First-principles data

According to DFT-r2SCAN, AlGaLuSi2 (P3m1) has a ΔH_f of -0.30 eV per atom. According to phonons alone in r²SCAN, at 300 K, TaSiAs (P4/nmm) has an electron λ_mfp (300 K, r2SCAN) of 8.3 nm. At the DFT-r2SCAN level, Ta2SrLi2O7 (I4/mmm) shows a ΔH_f of -3.05 eV per atom. According to DFT-r2SCAN, Pb4SCl6 (Imm2) has a clamped-ion permittivity ε_∞ computed with the r2SCAN functional of 5.24.